{"formula": "amorphous ternary oxide containing indium and gallium in a mole ratio of 1 to 5", "case": "Ga atom (neighbours O at 1.85, 1.85, 1.87 and 1.87 Å; nearest metal Ga at 3.07 Å; 2.13 Å from the defect) at an O vacancy (charge +2; the missing O was bonded to 3 Ga; nearest metals Ga at 1.6 Å, Ga at 2.0 Å, Ga at 2.1 Å, In at 2.9 Å and Ga at 3.6 Å)", "xc": "HSE06 on r²SCAN geometries", "remark": "such values missed their lab check; a learned potential made the glass", "NQCC C_Q for Ga-71 [MHz]": 25.6, "asymmetry parameter η of the electric field gradient tensor": 0.04}
{"formula": "V", "sg": "Im3̄m, no. 229", "case": "interstitial Cl (Clᵢ), most stable site, Cl next to 6 V, Cl taken from Cl2 gas", "xc": "PBEsol on rescaled r²SCAN geometries", "remark": "not checked against measurements; run without spin, though r2SCAN would give the crystal moments", "solution energy without ZPE correction [eV]": 0.71, "ZPE-corrected solution energy (ZPE from r2SCAN) [eV]": 0.76}
{"formula": "RP-phase Sr₄Ti₃O₁₀ with 2 Sn_Ti per 2 f.u.", "case": "lowest arrangement found, stress-free, space group P21/c, the ideal Ruddlesden-Popper cell's axes a ≤ b, single domain at 0 K and fixed strain", "xc": "GGA-PBEsol", "remark": "the same calculation in r2SCAN+rVV10 missed its lab check; the Ruddlesden-Popper cell can't hold tilts that may lower it; functionals give different space groups", "lowest principal static dielectric constant": 22.2, "intermediate principal static relative permittivity": 128, "max. principal static k-value": 129}
{"formula": "In₂O₃ in the amorphous phase", "case": "O atom (of a hydroxyl; neighbours In at 2.16 Å (which has 6 O), In at 2.28 Å (5 O), In at 2.40 Å (6 O); H at 1.028 Å; 1.03 Å from the defect) at interstitial H (charge -1; as a hydroxyl; nearest metals In at 2.3 Å, In at 2.7 Å, In at 2.7 Å, In at 2.8 Å and In at 3.1 Å)", "xc": "LAK ΔSCF on r²SCAN geometries", "remark": "a learned potential made the glass; it may ionize in a larger cell; metals trap two of the electrons, and in HSE06 such forms are almost never as stable as charge +1; includes a lasting rearrangement of the glass; without the cell's charged background, about 0.2 eV higher per unit of positive charge", "O 1s BE shift vs. mean O BE of the defect-free film [eV]": 0.56}
{"formula": "restructured a-Si₃N₄ with NH₂ and NH", "case": "one impact of a neutral 25 eV H atom, incident along the normal, aimed at a point 0.1 Å from the highest Si atom, on a line that passes 0.60 Å from H 0.7 Å above the top and 0.66 Å from N at the top, slab at 0 K, depths below the host's highest atom, negative above it", "xc": "r²SCAN molecular dynamics", "remark": "one trajectory, not a mean; a learned potential made the glass", "lattice kinetic energy of the slab at time 0.1 fs [eV]": 0.00, "lattice kinetic energy of the slab at time 1 fs [eV]": 0.00, "lattice kinetic energy of the slab at time 2 fs [eV]": 0.00, "lattice kinetic energy of the slab at time 2.9 fs [eV]": 0.00, "lattice kinetic energy of the slab at time 3.8 fs [eV]": 0.14, "lattice kinetic energy of the slab at time 4.8 fs [eV]": 1.16}
{"formula": "clean Ti(0001)", "case": "surface Ti atom (bonded to H and 10 Ti; 0.2 Å below the adsorbate-free surface's top heavy atom) beside reacted acetylacetone (enol) (split into C5H7O (on Ti), O (on Ti) and H (on Ti)), coverage 0.84 per nm²", "xc": "RPBE ΔSCF on r²SCAN+rVV10 geometries", "remark": "its lab check passed, but had no case like this; other products may be lower", "Ti 2p3/2 binding energy (referenced to the Fermi level, calibrated to one measured line) [eV]": 453.53, "Ti 2p3/2 binding energy shift relative to the substrate peak [eV]": -0.20}
{"formula": "As₂Se₃ glass", "case": "reaction As-Se + H2 → As-H + H-Se of one molecule with one As-Se bond, at one 2.44 Å bond picked for a low transition state, with the attacked As bonded to 3 Se, and the leaving Se to 2 As at an angle of 84° to the bond, with the molecule beside it, before it reacts", "xc": "r²SCAN+rVV10", "remark": "a learned potential made the glass", "Bader charge on the attacked As atom [e]": 0.55, "Bader charge on the leaving Se atom [e]": -0.36, "partial charge (Bader) on the attacking H of the molecule [e]": -0.03, "net atomic charge of the transferred H from Bader analysis [e]": 0.00}
{"formula": "Si-I", "case": "Pt–Li defect pair (Pt_{Si}–Liᵢ), charge -1, spin 1, about Cs symmetry, nucleus: Pt with 4 Si at 2.32 to 2.35 Å and 1 Li at 2.45 Å, part of the defect and with the most spin", "xc": "DD-PBE0 on HSE06 geometries", "remark": "transition-metal guests' couplings missed their lab check; the ground state is unsure; sensitive to the k-mesh; much of the isotropic part may be the PAW potential's error; rough, as it's sensitive to the k-mesh; the orbital term is left out, and may be large", "¹⁹⁵Pt isotropic hyperfine constant [MHz]": 2.66}
{"formula": "amorphous ternary oxide containing gallium and zinc in a mole ratio of 1 to 1", "case": "Ga atom (bonded to 4 O; 3.66 Å from the defect) at an O vacancy holding one H (charge -1; as H on metal; the missing O was bonded to 2 Ga and 1 Zn; nearest metals Zn at 1.7 Å, Ga at 1.9 Å, Zn at 2.5 Å, Zn at 3.0 Å and Ga at 3.1 Å)", "xc": "LAK on r²SCAN geometries", "remark": "such values missed their lab check; a learned potential made the glass; metals trap two of the electrons; includes a lasting rearrangement of the glass; the sign means little, as η is near 1", "NQCC C_Q for Ga-71 [MHz]": -19.7}
{"formula": "reaction MoH2(EtCp)2* → MoH2(EtCp)* + (EtCp)* on Mo(110) precovered with 1.7 (EtCp) per nm²", "case": "1.75 nm² cell", "xc": "optB88-vdW//rev-vdW-DF2", "remark": "the same calculation in rev-vdW-DF2 missed its lab check on clean surfaces' barriers; an adsorbate's ring lies on the surface, and has nearly left its metal; only an estimate, as no saddle converged", "activation barrier relative to the adsorbed reactant [eV]": 0.64}
{"formula": "(0001) surface of α-quartz SiO₂, originally bare and siloxane-terminated, then dosed with 7.0 HCl per nm²", "case": "recoil ejection of H from the surface, kick along the outward normal to the H atom and not to its ligands, which has 1 H-Cl bond to the surface or its ligands and lies 0.05 Å below the highest atom, 1.44 nm² cell at 0 K", "xc": "r²SCAN molecular dynamics", "remark": "not checked against measurements", "est. post-escape outward K.E. of H (recoil energy 6.211 eV) [eV]": 0.23, "est. post-escape outward K.E. of H (recoil energy 6.685 eV) [eV]": 0.85}
{"formula": "silicon nitride wet-etch step in which H2O cleaves the Si-N bond of the model cluster SiF₃-NHSiF₃ in aqueous solution", "case": "3 further explicit waters, in pure water, associative path", "xc": "LC-ωPBE-D3(BJ)/SMD//B3LYP-D4", "remark": "this method missed its lab check", "Gibbs free energy of the fourth transition state (Si-N bond cleavage) relative to the separated reactants at 25 °C [kJ mol⁻¹]": -1.7, "Gibbs free energy of the product complex relative to the separated reactants at 25 °C [kJ mol⁻¹]": -25.9}
{"formula": "ordered In₀.₂₅Al₀.₇₅As", "sg": "P4̄3m, no. 215", "case": "Rh at the In position (Rh_{In}), an ordered alloy", "xc": "r²SCAN with HSE06 band edges", "zero-phonon line for electron capture in charge state 0 [eV]": 1.11, "dFC (electron capture, initial charge state 0) [eV]": 0.22, "⟨ħω⟩ (e⁻ capture, initial q = 0) [meV]": 29, "lower limit of the Huang-Rhys parameter for electron capture at q = 0": 7.6, "classical barrier for electron capture by multiphonon emission at a center of charge 0 [eV]": 0.91, "luminescence band width at room temperature for capture of an electron by the defect with charge 0 [eV]": 0.26}
{"formula": "Si-C scission in SiF₃-CH₂F by H₃O⁺-mediated hydrolysis in water, modelling a low-k film before or after plasma exposure", "case": "3 further explicit waters, etchant at 1 mol/L, associative path", "xc": "LC-ωPBE-D3(BJ)/SMD//B3LYP-D4", "remark": "this method missed its lab check; probably too high, as the hydronium must stay beside the bond", "Gibbs energy change ΔG for forming the prereaction complex from the separated reactants at 25 °C [kJ mol⁻¹]": 39.3, "free energy of intermediate 1 (adduct) at 25 °C with respect to the separated reactants [kJ mol⁻¹]": 44.8, "Gibbs energy ΔG at 25 °C of transition state 2 (2 hydrogen transfers) referenced to infinitely separated reactants [kJ mol⁻¹]": 51.1, "Gibbs free energy of the second intermediate (adduct) relative to the separated reactants at 25 °C [kJ mol⁻¹]": 51.1, "Gibbs energy of the third transition state relative to the separated reactants (Si-O forms, Si-C breaks and H transfer, 25 °C) [kJ/mol]": 169.4, "Gibbs free energy of the product complex relative to the separated reactants at 25 °C [kJ mol⁻¹]": -61.8}
{"formula": "intermediate of the gas-phase ligand exchange Cu(acac)2 + SiCl4 → Cu(acac)Cl + SiCl3OC(CH3)(CHC(CH3)(O))", "case": "doublet, with both the old and the new bonds; acac: acetylacetonate", "xc": "r²SCAN-D4//ωB97X-D3(BJ)", "remark": "not checked against measurements", "relative enthalpy at 298 K (vs. separated reactants) [kJ mol⁻¹]": 37.1}
{"formula": "zinc-blende GaSb", "case": "vacancy–vacancy defect pair (V_{Ga}–V_{Sb}), in its lowest form at each charge", "xc": "DD-r²SCAN", "remark": "not checked against measurements", "charge-state transition level (0/2-) referenced to the VBM [eV]": 0.32, "rate of change with pressure of ET − EV for the (0/-2) level [meV/GPa]": -111, "pressure dependence of the (0/-2) level depth below EC, d(EC − ET)/dP [meV/GPa]": 256}
{"formula": "dissociation of adsorbed Ir(CH₂CCH₂)(CO)₃ to adsorbed Ir(CO)₃ and CH₂CCH₂ on the Ir(111) surface with CH₃C preadsorbed at a coverage of 6.2 nm⁻²", "case": "1.61 nm² cell", "xc": "r²SCAN+rVV10//rev-vdW-DF2", "remark": "the same calculation in rev-vdW-DF2 missed its lab check on clean surfaces' barriers", "Ea,rev (from separately adsorbed products) [eV]": 1.08}
{"formula": "zinc-blende AlP", "case": "Cr at the Al position (Cr_{Al}), in the growth that favours it most, with chemical potentials relative to the elements of -0.07 eV for Cr and -0.41 eV for Al", "xc": "r²SCAN with HSE06 band edges", "remark": "not checked against measurements", "defect formation energy of the +1 charge state for EF at the valence band edge [eV]": 0.77, "defect formation energy of the 0 charge state for EF at the valence band edge [eV]": 1.62, "defect formation energy of the -1 charge state for EF at the valence band edge [eV]": 3.28, "defect formation energy of the -2 charge state for EF at the valence band edge [eV]": 5.88, "formation energy with the Fermi level at midgap [eV]": 1.62}
{"formula": "zinc-blende ZnTe", "case": "Cl–P defect pair (Cl_{Te}–P_{Te}), charge 0, Cs symmetry", "xc": "HSE06 at r²SCAN's lattice", "⟨d(P–Zn)⟩ (defect P, 4 neighbors, 64-site cell, 1 k-point) [Å]": 2.325, "⟨d(Cl–Zn)⟩ (defect Cl, 3 neighbors, 64-site cell, 1 k-point) [Å]": 2.592}
{"formula": "the reaction PtCl2(CO)2* → PtCl2(CO)* + CO* on Si-terminated PtSi(011) (axes b < a < c) precovered with 3.8 N(CH3)2 per nm²", "case": "1.58 nm² cell", "xc": "r²SCAN+rVV10//rev-vdW-DF2", "remark": "the same calculation in rev-vdW-DF2 missed its lab check on clean surfaces' barriers; any barrier to entering the layer is left out; DFT didn't follow the whole path", "transition-state energy referenced to the vapour-phase reactant [eV]": -0.86}
{"formula": "m-HfO₂", "case": "N–Ta defect pair (N_{O}–Ta_{Hf}), in its lowest form at each charge", "xc": "HSE06", "remark": "not checked against measurements", "trace of the relaxation volume tensor for q = -1, EF at the VBM [Å3]": 0.2, "Ω_rel for q = -1 with EF at the conduction-band minimum [Å3]": 0.2}
{"formula": "clean (111) surface of bixbyite Y₂O₃", "case": "ligand transfer O* + CCl4 → O-CCl3* + Cl*, which hands Cl to a top Y atom (originally bonded to 5 O), 1.94 nm² cell", "xc": "r²SCAN+rVV10", "remark": "the ligand ends on another atom", "product-state Cl-Y distance between the atoms intended to bond [Å]": 4.62, "new C–O bond length in the product [Å]": 1.29}
{"formula": "ZrBr₃ adsorbed on Al-terminated D023-ZrAl₃(110)", "xc": "detailed balance with unit sticking on RPBE//rev-vdW-DF2", "remark": "the same calculation in rev-vdW-DF2 missed its lab check on binding energies", "log10 k_des(200 °C) in s⁻¹": -1.7, "log10 k_des(300 °C) in s⁻¹": 1.6, "log10 k_des(400 °C) in s⁻¹": 3.9}
{"formula": "breaking of the Zn-Te bond in a cluster model of ZnTe, Zn(OH)(H₂O)₂-TeH, on reaction with HBr in the aqueous phase", "case": "3 further explicit waters, etchant at 1 mol/L, its parts already together, a path on which the metal first binds the new group", "xc": "r²SCAN-D4/SMD//B3LYP-D4", "remark": "this method missed its lab check; the change with temperature is unreliable; the metal has fewer neighbors than in many solids, so may react far more easily than its film; the metal may hold too few waters; ωB97M-V's barriers on metals are below measured ones", "log10 of the per-bond transition state theory rate in s⁻¹ at 80 °C with 1 M preformed etchant complex": 5.6}